Task: estimate the r²SCAN result for BaGaPO [P3m1].
Answer: enthalpy of formation -1.71 eV/atom

Task: estimate the r²SCAN result for NaAlSe2 [C2/c].
Answer: enthalpy of formation -1.23 eV/atom

Q: What does r2SCAN+rVV10 give for Fr2InGaI6 [Fm-3m]?
A: The enthalpy of formation is -1.04 eV/atom.

Task: estimate the r2SCAN+rVV10 result for Cs2PaSe3 [Cmcm].
Answer: enthalpy of formation -1.55 eV/atom